First-principles data

According to B2GP-PLYP-D3(BJ)//ωB97X-D3(BJ), the unimolecular decomposition of CHFCl2(g) to CHCl2(g) and F(g) (remark: not checked against measurements) has a bond dissociation energy at 0 K of 4.53 eV.
At the rev-vdW-DF2//r²SCAN+rVV10 level, AlMe2(OiPr) adsorbed on hydroxylated monoclinic ZrO2(-111), with 4.5 bridging OH per nm² (coverage 0.75 per nm², intact) (remark: not checked against measurements; counts from the monomer, though the vapour can be largely dimers; a bond of the surface opens) shows an adsorption energy E_ads (negative = exothermic) of -2.71 eV.